First-principles data

beta-gallium oxide, (Mg_Ga + In_Ga) complex, charge +1, spin 1, on the Ga site with 6 O at a mean 2.00 Å and the Ga site with 6 O at a mean 2.00 Å, about C1 symmetry, nucleus: Ga with 4 O at 1.81 to 1.92 Å, 1.92 Å from the atom with the most spin by DD-PBE0 on HSE06 geometries -> e²qQ/h for ⁶⁹Ga 33.1 MHz, ∫(ρ↑ − ρ↓) dV over the atom's Voronoi cell -0.005 electrons
wurtzite GaN (P63mc), Mn on Ga's site next to a vacancy of N, charge +3, spin 2, about Cs symmetry, nucleus: Ga with 4 N at 1.94 to 1.97 Å, 3.34 Å from the atom with the most spin by PBEsol on HSE06 geometries -> e²qQ/h for ⁶⁹Ga -6.42 MHz, ∫(ρ↑ − ρ↓) dV over the atom's Voronoi cell 0.015 electrons